Relaxed structures from a DFT study of an O vacancy near the interface of Al2O3 on Ge(001)

They can include metastable forms and reference structures, such as a clean host or a free molecule. Learned potentials proposed many of the starting structures, and made any amorphous part.

A periodic cell (Al52Ge96H4O89), relaxed in r2SCAN:
241
Lattice="11.3521 0 0 0 11.3521 0 0.9681 0.4424 29.8057" pbc="T T T"
O 8.505 8.762 0.102
Ge 4.995 10.573 0.435
Ge 4.388 4.24 0.496
Ge 2.059 1.974 0.556
Ge 7.465 1.424 0.675
Ge 10.586 4.886 0.742
Ge 1.068 6.549 0.818
Ge 7.453 7.451 0.834
Ge 9.871 9.712 0.884
Ge 3.352 0.331 1.916
Ge 5.974 2.941 1.921
Ge 0.293 3.051 1.94
Ge 3.071 5.752 1.967
Ge 5.82 8.802 1.982
Ge 8.843 5.866 2.11
Ge 0.235 8.479 2.082
Ge 8.773 0.082 2.185
Ge 1.75 10.132 3.23
Ge 4.461 7.265 3.345
Ge 10.278 1.566 3.398
Ge 7.335 4.418 3.375
Ge 4.642 1.606 3.515
Ge 1.758 4.321 3.48
Ge 7.332 10.015 3.537
Ge 10.186 7.239 3.633
Ge 0.358 0.146 4.786
Ge 8.797 2.988 4.792
Ge 5.931 5.864 4.788
Ge 3.08 8.695 4.774
Ge 5.986 0.139 4.92
Ge 3.163 2.956 4.915
Ge 0.314 5.759 4.885
Ge 8.767 8.662 4.975
Ge 1.733 1.53 6.294
Ge 7.418 1.575 6.284
Ge 4.56 4.438 6.265
Ge 10.215 4.37 6.265
Ge 7.343 7.212 6.309
Ge 1.698 7.256 6.25
Ge 4.519 10.063 6.251
Ge 10.25 10.117 6.26
Ge 3.142 0.113 7.701
Ge 8.842 0.167 7.7
Ge 0.281 2.962 7.679
Ge 5.977 3.002 7.677
Ge 3.131 5.845 7.673
Ge 8.805 5.795 7.681
Ge 0.274 8.658 7.677
Ge 5.935 8.664 7.687
Ge 4.564 1.557 9.104
Ge 10.242 1.572 9.132
Ge 1.705 4.405 9.09
Ge 7.41 4.385 9.104
Ge 10.207 7.23 9.114
Ge 4.536 7.25 9.103
Ge 1.703 10.062 9.088
Ge 7.387 10.083 9.094
Ge 6.01 0.172 10.541
Ge 3.094 2.945 10.51
Ge 8.808 2.973 10.539
Ge 5.99 5.833 10.465
Ge 11.649 5.82 10.539
Ge 3.099 8.65 10.5
Ge 8.785 8.654 10.531
Ge 11.676 11.498 10.502
Ge 4.563 4.401 11.817
Ge 4.514 10.085 11.87
Ge 10.23 10.119 11.885
Ge 1.689 1.528 12.003
Ge 7.439 1.571 12.016
Ge 10.254 4.354 11.952
Ge 7.351 7.219 11.955
Ge 1.699 7.278 11.971
Ge 3.176 5.784 13.25
Ge 5.937 3.051 13.306
Ge 8.83 5.787 13.325
Ge 5.872 8.675 13.301
Ge 11.625 8.772 13.352
Ge 3.146 11.439 13.387
Ge 8.953 11.521 13.414
Ge 11.556 2.871 13.456
Ge 1.807 4.319 14.635
Ge 7.358 10.098 14.599
Ge 4.657 1.498 14.72
Ge 4.474 7.213 14.749
Ge 10.196 7.312 14.687
Ge 7.453 4.333 14.774
Ge 1.647 10.162 14.912
Ge 10.129 1.631 15.149
Ge 11.772 5.888 15.829
Ge 6.451 0.498 15.979
Ge 6.261 6.068 15.984
Ge 8.563 8.589 16.026
Ge 3.115 2.796 16.093
Ge 2.786 8.371 16.15
Ge 7.932 2.478 16.366
Ge 0.577 0.442 16.559
O 7.454 7.262 16.672
O 1.506 7.066 16.823
H 11.052 5.196 16.999
O 1.779 1.91 17.08
O 6.368 3.119 17.378
O 9.106 9.512 17.379
H 5.951 11.53 17.377
O 3.608 9.137 17.455
O 3.589 3.55 17.639
O 5.79 5.846 17.716
O 8.708 2.331 18.048
O 11.732 10.988 18.073
O 6.495 9.17 18.226
Al 5.255 4.223 18.391
Al 6.609 7.35 18.542
Al 1.855 3.148 18.561
Al 1.014 6.76 18.586
Al 4.793 9.18 18.691
O 1.702 5.09 18.809
Al 7.051 2.396 18.976
O 11.421 3.075 18.956
Al 8.365 9.363 18.99
O 5.811 1.232 19.242
O 1.3 8.326 19.191
O 10.769 6.211 19.321
O 8.155 7.567 19.381
Al 11.718 9.775 19.376
Al 9.883 2.241 19.508
O 5.062 7.671 19.566
O 6.608 3.938 19.726
O 4.372 4.771 19.822
O 10.082 9.157 19.827
O 4.468 10.377 19.947
Al 11.214 4.584 20.023
O 7.739 10.63 20.093
O 2.496 3 20.218
O 8.127 1.889 20.339
Al 2.717 4.914 20.334
Al 9.799 7.427 20.322
Al 6.043 11.255 20.255
O 10.298 0.718 20.51
O 9.776 3.746 20.666
O 1.366 10.69 20.693
Al 5.628 4.42 21.133
O 2.959 6.562 21.081
Al 3.098 10.463 21.096
Al 8.606 0.34 21.306
O 1.066 4.955 21.284
Al 4.522 7.485 21.256
Al 11.623 0.431 21.647
Al 8.421 3.124 21.601
O 5.658 6.123 21.691
O 11.174 7.372 21.715
O 8.781 6.969 21.807
Al 2.724 2.382 21.87
Al 1.401 6.604 21.927
O 3.456 0.647 22.012
O 3.503 8.969 22.005
O 6.279 11.478 22.041
O 4.564 3.302 22.061
O 6.256 8.511 22.104
O 0.969 1.884 22.318
O 7.267 4.212 22.325
Al 7.08 6.973 22.278
O 8.835 1.66 22.565
Al 4.891 0.582 23.083
Al 10.039 7.109 23.053
O 11.232 10.867 23.136
Al 6.695 9.848 23.157
O 2.574 3.235 23.501
O 1.724 6.702 23.59
Al 9.571 10.238 23.71
Al 4.296 3.451 23.813
Al 3.799 9.036 23.773
O 7.393 6.43 23.947
O 5.057 10.352 23.881
Al 0.892 2.676 24.048
Al 7.112 4.575 24.09
O 9.973 8.494 24.138
O 10.384 5.79 24.222
O 4.832 1.822 24.316
Al 8.872 1.817 24.289
O 10.299 2.884 24.413
O 4.424 7.58 24.394
O 7.373 2.75 24.539
O 5.305 4.761 24.527
O 2.555 10.006 24.639
Al 0.988 10.88 24.558
Al 12.13 5.922 24.726
O 7.085 9.089 24.858
O 9.02 11.507 24.922
O 1.297 1.209 25.049
O 0.866 4.233 25.182
Al 9.944 4.392 25.381
Al 4.892 6.323 25.448
Al 7.637 7.445 25.377
O 8.162 4.696 25.659
O 11.304 10.009 25.665
Al 10.721 8.283 25.932
Al 5.185 1.451 26.056
O 12.008 6.976 26.138
O 6.585 11.699 26.159
Al 7.323 3.211 26.302
Al 6.399 9.951 26.305
O 3.721 0.575 26.442
O 9.049 7.635 26.391
Al 3.217 10.143 26.368
O 6.337 6.86 26.478
Al 2.117 1.426 26.743
O 2.759 3.089 26.673
O 3.755 5.869 26.728
Al 8.421 11.618 26.679
O 8.553 2.096 26.812
O 5.694 2.945 26.825
Al 0.899 3.827 26.961
O 10.441 4.032 27.041
O 2.74 8.503 26.976
O 4.853 9.602 26.988
Al 2.122 6.834 27.274
O 7.909 9.935 27.327
O 1.719 10.977 27.268
O 11.938 2.151 27.49
Al 11.289 10.526 27.456
Al 3.43 4.352 27.636
O 9.995 11.7 27.552
Al 10.141 2.234 27.738
O 10.706 8.865 27.695
O 1.748 5.085 27.873
Al 8.979 8.64 27.943
Al 6.39 6.812 28.287
Al 3.872 8.612 28.444
O 6.239 5.182 28.893
O 8.001 7.445 28.906
H 5.52 10.539 28.884
O 2.611 1.363 29.038
O 2.548 7.31 28.981
Al 2.141 11.043 29.029
O 5.246 7.787 29.073
H 10.965 5.034 29.183
O 11.771 10.785 29.322
O 9.567 2.578 29.385
O 3.942 3.784 29.383
O 3.287 9.903 29.493
O 7.296 0.743 29.682

A periodic cell (Al52Ge96H4O89, charge +2), relaxed in r2SCAN:
241
Lattice="11.3521 0 0 0 11.3521 0 0.9681 0.4424 29.8057" pbc="T T T"
O 8.519 8.746 0.145
Ge 2.034 1.921 0.436
Ge 5.044 10.573 0.406
Ge 4.37 4.19 0.476
Ge 7.539 1.48 0.699
Ge 10.598 4.894 0.675
Ge 1.066 6.562 0.746
Ge 7.46 7.432 0.903
Ge 9.897 9.708 0.935
Ge 3.356 0.344 1.852
Ge 5.947 2.918 1.91
Ge 0.286 3.032 1.851
Ge 3.059 5.746 1.893
Ge 5.836 8.821 1.995
Ge 8.868 5.831 2.099
Ge 0.263 8.456 2.08
Ge 8.757 0.059 2.208
Ge 1.766 10.125 3.195
Ge 7.336 4.401 3.348
Ge 4.435 7.257 3.298
Ge 10.278 1.577 3.357
Ge 1.739 4.318 3.414
Ge 4.615 1.596 3.5
Ge 10.188 7.227 3.62
Ge 7.314 10.023 3.566
Ge 0.36 0.152 4.74
Ge 5.921 5.863 4.74
Ge 3.072 8.687 4.747
Ge 8.793 2.98 4.764
Ge 5.957 0.146 4.926
Ge 3.136 2.97 4.874
Ge 0.308 5.742 4.859
Ge 8.765 8.653 4.963
Ge 4.54 4.449 6.224
Ge 10.196 4.366 6.238
Ge 1.686 7.254 6.221
Ge 4.497 10.053 6.237
Ge 10.248 10.126 6.226
Ge 1.717 1.536 6.26
Ge 7.409 1.588 6.264
Ge 7.324 7.206 6.28
Ge 0.259 2.96 7.648
Ge 5.958 3.021 7.641
Ge 3.122 5.856 7.647
Ge 0.265 8.665 7.644
Ge 3.117 0.115 7.671
Ge 8.832 0.173 7.672
Ge 8.785 5.791 7.65
Ge 5.919 8.66 7.665
Ge 1.679 4.413 9.044
Ge 4.548 1.565 9.056
Ge 10.228 1.577 9.116
Ge 7.372 4.409 9.082
Ge 10.189 7.234 9.066
Ge 4.514 7.262 9.094
Ge 1.683 10.071 9.07
Ge 7.371 10.09 9.057
Ge 3.075 2.956 10.448
Ge 5.979 0.173 10.499
Ge 8.767 2.983 10.496
Ge 11.63 5.835 10.494
Ge 5.972 5.864 10.47
Ge 3.075 8.666 10.494
Ge 8.77 8.658 10.48
Ge 11.665 11.505 10.496
Ge 4.513 4.411 11.773
Ge 10.222 10.091 11.849
Ge 10.194 4.396 11.885
Ge 7.335 7.285 11.946
Ge 4.489 10.11 11.865
Ge 1.71 1.55 11.971
Ge 7.403 1.572 11.967
Ge 1.663 7.285 11.953
Ge 5.871 3.044 13.238
Ge 3.148 5.797 13.224
Ge 11.536 2.917 13.334
Ge 8.813 5.85 13.293
Ge 5.867 8.746 13.321
Ge 8.881 11.453 13.334
Ge 11.593 8.761 13.362
Ge 3.161 11.48 13.414
Ge 1.68 4.39 14.577
Ge 7.39 4.355 14.623
Ge 4.471 7.225 14.71
Ge 10.146 7.344 14.736
Ge 7.294 10.198 14.701
Ge 4.677 1.546 14.791
Ge 10.252 1.473 14.915
Ge 1.674 10.126 14.898
Ge 2.924 2.789 15.946
Ge 11.75 5.961 15.901
Ge 6.251 6.069 15.932
Ge 8.37 2.602 15.982
Ge 6.59 0.757 16.102
Ge 8.501 8.635 16.082
Ge 2.848 8.394 16.173
Ge 0.564 0.324 16.548
O 7.362 7.286 16.711
O 1.525 7.152 16.851
O 1.772 1.769 17.039
H 11.098 5.258 17.087
O 9.046 3.508 17.334
H 6.215 0.272 17.503
O 3.287 3.647 17.515
O 3.681 9.118 17.5
O 9.02 9.527 17.461
O 5.691 5.788 17.644
O 6.01 2.971 17.817
Al 4.898 4.239 18.12
O 11.624 11.076 18.128
O 6.495 9.163 18.392
Al 1.876 2.925 18.536
Al 6.588 7.306 18.54
Al 1.056 6.984 18.633
Al 9.754 2.987 18.807
O 11.514 3.261 18.786
Al 4.784 9.135 18.815
O 1.732 5.344 18.989
Al 8.307 9.323 19.087
Al 6.804 2.287 19.189
O 8.56 1.746 19.256
O 10.822 6.363 19.314
O 1.292 8.532 19.269
O 8.115 7.481 19.416
Al 11.607 9.951 19.541
O 5.045 7.553 19.594
O 4.413 4.597 19.742
O 10.022 9.109 19.849
Al 11.393 4.761 19.919
O 5.952 1.193 20.155
O 2.498 2.936 20.212
O 4.508 10.238 20.156
O 6.982 3.684 20.304
O 9.746 4.044 20.288
Al 9.766 7.429 20.322
O 7.786 10.588 20.334
Al 2.748 4.851 20.367
Al 8.825 0.665 20.672
O 10.474 11.579 20.683
O 1.486 10.686 20.789
Al 6.076 10.974 20.772
Al 5.513 4.259 21.064
Al 8.411 3.614 21.342
O 3.103 6.394 21.277
Al 4.676 7.344 21.337
Al 3.131 10.352 21.288
O 1.086 4.911 21.375
O 5.742 5.875 21.655
O 11.268 7.358 21.804
Al 11.755 11.672 21.811
Al 2.762 2.296 21.92
Al 1.459 6.556 21.938
O 8.817 7.122 21.868
O 8.597 1.944 21.971
O 4.56 3.226 22.092
O 3.436 0.549 22.236
O 6.118 8.171 22.22
O 3.422 8.823 22.192
O 0.991 1.873 22.34
Al 7.176 6.666 22.337
O 5.947 10.795 22.533
O 7.887 4.701 22.572
Al 10.075 7.149 23.082
O 11.481 10.773 23.301
Al 4.743 0.349 23.453
O 2.609 3.225 23.515
Al 5.819 9.203 23.63
O 1.833 6.864 23.673
Al 8.768 1.84 23.782
Al 2.961 8.291 23.841
Al 4.335 3.4 23.855
Al 0.915 2.66 24.026
O 7.292 6.518 24.116
O 8.847 11.497 24.09
O 10.246 2.84 24.236
Al 7.215 4.623 24.18
O 10.441 5.819 24.228
O 10.013 8.478 24.223
Al 9.997 10.266 24.15
O 4.83 1.79 24.44
O 4.529 7.681 24.388
O 7.397 2.744 24.506
O 5.368 4.753 24.475
O 4.793 10.349 24.627
O 2.349 9.718 24.708
Al 12.138 5.956 24.779
Al 1.07 10.898 24.842
O 7.025 9.077 24.997
O 1.325 1.254 25.098
O 0.867 4.241 25.13
Al 9.961 4.312 25.294
Al 5.032 6.317 25.423
Al 7.647 7.477 25.525
O 8.202 4.659 25.698
O 10.976 10.194 25.687
O 12.074 7.06 26.147
Al 10.703 8.29 26.062
Al 3.662 9.988 26.074
Al 5.06 1.489 26.209
Al 7.272 3.196 26.314
Al 6.517 10.085 26.407
O 3.665 0.456 26.507
O 6.546 0.512 26.538
O 9.054 7.693 26.513
O 2.783 3.013 26.616
O 3.819 5.803 26.588
O 6.355 6.833 26.57
Al 2.084 1.383 26.847
O 5.542 3.099 26.798
O 3.023 8.417 26.829
Al 0.968 3.819 26.937
O 10.481 4.04 26.962
Al 2.265 6.8 27.249
O 5.058 9.593 27.182
O 1.493 10.987 27.189
O 8.341 2.3 27.303
O 11.918 2.193 27.544
Al 3.638 4.238 27.491
O 7.912 10.013 27.546
Al 11.116 10.682 27.57
Al 8.037 0.534 27.685
O 9.84 0.508 27.716
O 10.715 8.958 27.749
Al 10.123 2.393 27.834
O 1.88 5.063 27.791
Al 8.989 8.687 28.09
Al 6.386 6.797 28.375
Al 3.952 8.644 28.431
H 5.55 10.565 28.85
O 2.626 1.303 28.892
O 6.243 5.138 28.888
O 2.483 7.422 28.907
Al 2.11 10.972 28.899
O 7.989 7.446 28.974
H 10.989 5.122 29.095
O 5.193 7.698 29.178
O 3.986 3.699 29.31
O 3.296 9.918 29.448
O 11.748 10.847 29.368
O 7.456 0.738 29.486
O 9.745 2.689 29.562

A periodic cell (Al52Ge96H4O89, charge +1, net moment 1 μB), relaxed in r2SCAN:
241
Lattice="11.3521 0 0 0 11.3521 0 0.9681 0.4424 29.8057" pbc="T T T"
O 8.567 8.732 0.086
Ge 2.114 1.971 0.476
Ge 4.427 4.194 0.507
Ge 5.094 10.575 0.459
Ge 7.506 1.423 0.677
Ge 10.622 4.871 0.757
Ge 1.095 6.545 0.81
Ge 7.492 7.444 0.897
Ge 9.924 9.715 0.911
Ge 3.366 0.303 1.858
Ge 5.994 2.901 1.941
Ge 0.33 2.999 1.891
Ge 3.107 5.734 1.943
Ge 5.875 8.811 2.033
Ge 8.876 5.829 2.129
Ge 0.28 8.463 2.099
Ge 8.802 0.076 2.198
Ge 1.801 10.11 3.243
Ge 4.497 7.24 3.348
Ge 10.326 1.55 3.4
Ge 1.785 4.29 3.447
Ge 7.363 4.385 3.387
Ge 4.644 1.563 3.503
Ge 10.215 7.222 3.64
Ge 7.382 10.011 3.575
Ge 0.395 0.117 4.785
Ge 8.826 2.95 4.792
Ge 5.96 5.832 4.792
Ge 3.105 8.651 4.78
Ge 6 0.12 4.929
Ge 3.185 2.936 4.902
Ge 0.346 5.728 4.875
Ge 8.809 8.641 4.997
Ge 1.766 1.508 6.296
Ge 7.447 1.551 6.291
Ge 10.246 4.338 6.261
Ge 4.587 4.407 6.266
Ge 1.732 7.217 6.258
Ge 7.373 7.184 6.315
Ge 4.548 10.025 6.255
Ge 10.295 10.096 6.274
Ge 8.867 0.134 7.703
Ge 0.314 2.936 7.686
Ge 6.001 2.971 7.675
Ge 3.157 5.803 7.678
Ge 8.835 5.759 7.681
Ge 0.307 8.62 7.676
Ge 5.965 8.634 7.698
Ge 3.177 11.438 7.701
Ge 4.603 1.527 9.11
Ge 10.27 1.541 9.135
Ge 1.743 4.372 9.107
Ge 7.43 4.356 9.106
Ge 4.561 7.215 9.108
Ge 10.244 7.189 9.111
Ge 1.737 10.03 9.083
Ge 7.423 10.049 9.107
Ge 3.139 2.911 10.516
Ge 8.83 2.943 10.539
Ge 6.016 5.804 10.476
Ge 11.676 5.782 10.544
Ge 3.124 8.619 10.506
Ge 8.81 8.593 10.523
Ge 0.366 11.469 10.498
Ge 6.041 11.488 10.547
Ge 4.602 4.37 11.843
Ge 10.28 10.053 11.848
Ge 4.539 10.059 11.876
Ge 1.742 1.5 12.004
Ge 7.463 1.547 12.025
Ge 10.256 4.339 11.956
Ge 1.725 7.241 11.98
Ge 7.381 7.18 11.974
Ge 3.196 5.747 13.267
Ge 5.887 8.636 13.295
Ge 11.603 2.861 13.416
Ge 5.981 3.036 13.35
Ge 8.825 5.729 13.365
Ge 11.649 8.729 13.362
Ge 3.204 11.43 13.402
Ge 8.969 11.416 13.352
Ge 7.362 10.067 14.594
Ge 1.807 4.293 14.657
Ge 10.201 7.28 14.697
Ge 4.701 1.493 14.768
Ge 4.536 7.15 14.763
Ge 7.516 4.242 14.877
Ge 1.744 10.084 14.897
Ge 10.336 1.401 15.017
Ge 11.766 5.867 15.86
Ge 6.553 0.532 15.958
Ge 6.306 6.002 16.021
Ge 8.567 8.569 16.032
Ge 8.347 2.271 16.131
Ge 3.084 2.748 16.108
Ge 2.84 8.311 16.174
Ge 0.695 0.29 16.581
O 7.441 7.266 16.727
O 1.461 7.082 16.891
H 11.05 5.174 17.036
O 1.779 1.805 17.12
O 6.099 3.224 17.313
O 9.073 9.514 17.395
H 6.154 11.546 17.38
O 3.507 9.121 17.552
O 3.398 3.608 17.65
O 5.689 5.93 17.726
O 8.688 2.389 17.932
O 11.787 10.874 18.114
Al 5.112 4.292 18.322
O 6.431 9.22 18.267
Al 6.569 7.389 18.513
Al 1.82 3.109 18.567
Al 0.958 6.783 18.608
Al 6.94 2.503 18.744
Al 4.73 9.193 18.743
O 11.395 3.086 18.922
O 1.577 5.111 18.938
Al 8.319 9.405 18.987
O 5.838 1.198 19.091
Al 9.834 2.316 19.427
O 10.703 6.269 19.354
O 8.088 7.617 19.416
O 1.292 8.235 19.459
Al 11.722 9.733 19.458
O 5.035 7.684 19.601
O 6.546 3.992 19.674
O 4.256 4.779 19.791
O 10.049 9.183 19.856
Al 11.237 4.636 19.99
O 4.418 10.353 20.061
O 7.707 10.645 20.128
O 8.075 2.088 20.187
Al 5.968 11.299 20.209
O 2.41 3.01 20.272
Al 9.72 7.469 20.308
Al 2.642 4.897 20.414
O 10.177 0.791 20.509
O 9.795 3.816 20.627
O 1.308 10.699 20.793
Al 5.523 4.398 21.024
Al 8.312 0.622 21.143
O 2.984 6.512 21.21
Al 3.055 10.451 21.23
Al 4.537 7.453 21.269
O 0.984 5.066 21.377
Al 8.405 3.253 21.505
Al 11.513 0.485 21.628
O 5.617 6.04 21.666
Al 1.344 6.769 21.798
O 8.73 7.032 21.819
O 11.117 7.508 21.8
O 6.385 0.484 21.861
Al 2.752 2.329 21.879
O 4.562 3.288 22.025
O 3.504 0.636 22.069
O 3.322 8.888 22.108
Al 7.044 6.855 22.25
O 6.053 8.346 22.235
O 0.967 1.864 22.342
O 7.361 4.338 22.341
O 8.756 1.724 22.491
Al 5.074 0.574 23.053
Al 9.951 7.19 23.068
O 11.168 10.943 23.186
O 2.591 3.26 23.471
O 1.743 7.024 23.582
Al 4.32 3.441 23.776
Al 2.914 8.396 23.782
Al 5.702 8.93 23.835
Al 0.916 2.716 24.015
O 7.345 6.466 23.974
O 5.049 10.485 24.012
Al 7.115 4.591 24.079
Al 8.835 1.871 24.212
O 10.409 5.872 24.192
O 9.857 8.529 24.223
O 4.906 1.853 24.278
Al 9.951 10.292 24.315
O 10.29 2.91 24.37
O 4.44 7.689 24.418
O 5.294 4.798 24.476
O 7.384 2.812 24.565
O 2.406 9.881 24.62
Al 1.053 11 24.555
Al 12.143 5.996 24.662
O 8.902 11.559 24.897
O 1.318 1.282 25.061
O 0.887 4.312 25.099
O 6.943 8.877 25.101
Al 9.961 4.419 25.338
Al 4.929 6.286 25.476
Al 7.678 7.267 25.529
O 8.182 4.779 25.64
O 11.201 10.109 25.594
Al 5.187 1.47 26.017
Al 10.701 8.226 26.027
O 12.039 7.017 26.087
Al 7.313 3.287 26.333
Al 3.28 10.135 26.291
O 6.585 11.736 26.28
O 3.715 0.573 26.364
Al 6.436 9.984 26.446
O 6.331 6.698 26.543
O 9.084 7.581 26.509
O 2.755 3.121 26.61
O 3.711 5.866 26.64
Al 2.16 1.454 26.821
O 5.658 3.003 26.769
Al 8.372 11.724 26.779
O 8.535 2.187 26.871
Al 0.932 3.853 26.91
O 2.798 8.464 26.86
O 10.478 4.079 26.979
O 4.863 9.611 27.022
O 1.71 10.958 27.21
Al 2.14 6.831 27.281
O 7.994 9.976 27.353
O 10.008 0.427 27.502
O 11.948 2.195 27.479
Al 11.294 10.612 27.514
Al 3.455 4.351 27.601
O 10.743 8.938 27.669
Al 10.159 2.314 27.752
O 1.763 5.104 27.834
Al 9.018 8.683 28.063
Al 6.416 6.761 28.365
Al 3.874 8.613 28.415
O 2.666 1.376 28.889
O 6.352 5.129 28.938
O 2.488 7.383 28.943
O 7.986 7.482 28.946
H 5.616 10.453 28.943
O 5.193 7.707 29.032
Al 2.171 11.056 28.998
H 11.008 5.08 29.182
O 3.987 3.809 29.289
O 11.792 10.837 29.315
O 9.615 2.609 29.4
O 3.308 9.914 29.435
O 7.391 0.724 29.612
